Simulation summary

| compound | space group | case | method | result |
|---|---|---|---|---|
| Cu₃As₂O₈ | P-1, No. 2 | (100) slab | DFT (r2SCAN) | specific surface energy 0.63 J m-2 |
| Ga₂Mn₃O₈ | C2/m, No. 12 | - | r2SCAN+U+rVV10 | bulk modulus B0 129 GPa |